Ti5ZnGa2 (I4/mmm), (100) surface, 6.0 Å film
functional: r2SCAN
average nearest-neighbor distance: 2.719 Å
distance between the top and bottom atomic planes of the slab: 4.270 Å
minimum nearest-neighbour distance: 2.674 Å

CaYAgAl (F-43m), neutral missing Y atom, 32-atom supercell, referenced to the pure elements
functional: r²SCAN+SOC
remark: doubtful: it includes the strain energy of another functional's geometry
formation energy: 2.60 eV

trirutile-type NiSb2O6(100), 9.3-Å-thick slab
functional: PET-OMat-S (machine-learned potential)
surface energy γ: 1.20 J/m2

Hf6PdAs2 (P31m), Y substituting for Hf (4-fold site), 1 in 18
functional: r2SCAN
substitution energy E_sub: 0.56 eV